Simulation summary

CS₂ (space group No. 64)
functional: rVV10
calculated E_gap: 2.63 eV

Au₄CuIn₅ (space group No. 156)
functional: OFR2
calculated E_gap: 0.00 eV